Calculations on LiLa8Zn7C8 [Cm] with r2SCAN yield a ΔE_f of -0.31 eV/atom.
Calculations on cubic indium aluminum antimonide (In₇AlSb₈) [F4̄3m] with HSE06+D3 yield a ΔE_f of -0.12 eV/atom.
With r2SCAN+rVV10, we obtain for NaLiBi [P-62m] a ΔE_f of -0.49 eV/atom.
With r2SCAN, we obtain for tetragonal CuGaOS [P4/nmm] a ΔE_f of -1.03 eV/atom.
Calculations on hexagonal Sc₄SbS₃ [P6₃/mmc] with r2SCAN+rVV10 yield a ΔE_f of -1.88 eV/atom.
With r2SCAN, we obtain for Fe2Co2Al [I4/mmm] a ΔE_f of -0.29 eV/atom.
Calculations on Mg(NO3)2 [Pa-3] with r2SCAN yield a ΔE_f of -0.94 eV/atom. Measurements on it find a formation enthalpy of -790.7 kJ/mol, or -0.9106 eV/atom (298 K).
Calculations on monoclinic Ca₂CrSbO₆ [P2₁/c] with r2SCAN+U yield a ΔE_f of -2.64 eV/atom.
Calculations on rhombohedral intermetallic V₇W [R3̄m] with r2SCAN yield a ΔE_f of -0.02 eV/atom.
With r2SCAN, we obtain for tetragonal intermetallic Ti₅Ir₃ [P4/mmm] a ΔE_f of -0.81 eV/atom.
Calculations on Zr2CuGa3 [Cm] with r2SCAN yield a ΔE_f of -0.60 eV/atom.
Calculations on rhombohedral Sr₆ScGa(BO₃)₆ [R3̄] with HSE06 yield a ΔE_f of -2.91 eV/atom.